Simulation summary

trigonal TaWSi₂C₄ (#156), (0001) biaxial strain, ε = -1.6% by r²SCAN => a-axis lattice constant 3.118 Å, c 11.09 Å, mass density 8.346 g/cm^3, average nearest-neighbor distance ⟨dNN⟩ 1.936 Å, shortest Ta nearest-neighbour distance 2.042 Å, longest Ta–neighbour distance in the first coordination sphere 2.160 Å
trigonal ordered Mg₀.₅Zn₀.₅O (#156), (0001) biaxial strain, ε = -1.5% by LDA => a-axis lattice constant 3.181 Å, c 20.65 Å, mass density 4.466 g/cm^3, average nearest-neighbor distance ⟨dNN⟩ 1.941 Å, shortest O nearest-neighbour distance 1.930 Å, longest O–neighbour distance in the first coordination sphere 1.959 Å
orthorhombic iron nickel boride (FeNiB₂) (#31), uniaxially strained by -0.75% along [100] by GGA-PBE => a-axis lattice constant 3.049 Å, b-axis length 5.229 Å, c 3.967 Å, mass density 7.150 g/cm^3, average nearest-neighbor distance ⟨dNN⟩ 1.965 Å, shortest Ni nearest-neighbour distance 2.141 Å
monoclinic sodium lithium tungsten oxide (NaLiW₂O₄) (#12), uniaxially strained by +4.5% along [010] by GGA-PBEsol => a-axis lattice constant 11.12 Å, b-axis length 2.945 Å, c 5.008 Å, mass density 9.407 g/cm^3, average nearest-neighbor distance ⟨dNN⟩ 2.117 Å, shortest W nearest-neighbour distance 2.087 Å
monoclinic ordered GeS₀.₅Se₀.₅ (#11), uniaxially strained by -1.5% along [010] by rev-vdW-DF2 => a-axis lattice constant 4.420 Å, b-axis length 3.731 Å, c 10.75 Å, mass density 4.802 g/cm^3, average nearest-neighbor distance ⟨dNN⟩ 2.492 Å, shortest Se nearest-neighbour distance 2.572 Å
monoclinic sodium lithium scandium sulfide (Na₂LiSc₃S₆) (#10), P = 20 GPa by GGA-PBE => a-axis lattice constant 6.048 Å, b-axis length 3.543 Å, c 8.619 Å, mass density 3.419 g/cm^3, average nearest-neighbor distance ⟨dNN⟩ 2.429 Å, shortest Li nearest-neighbour distance 2.349 Å
cubic CsTlCl₃ (#225), uniaxially strained by +1.5% along [111] by LDA => a-axis lattice constant 10.82 Å, mass density 4.660 g/cm^3, average nearest-neighbor distance ⟨dNN⟩ 2.845 Å, shortest Cs nearest-neighbour distance 3.790 Å, longest Cs–neighbour distance in the first coordination sphere 3.920 Å, average transverse strain -0.697 %
tetragonal yttrium indium nitride (YInN₂) (#129), (001) biaxial strain, ε = +1.5% by GGA-PBE => a-axis lattice constant 3.495 Å, c 9.312 Å, mass density 6.765 g/cm^3, average nearest-neighbor distance ⟨dNN⟩ 2.279 Å, shortest N nearest-neighbour distance 2.219 Å, longest N–neighbour distance in the first coordination sphere 2.472 Å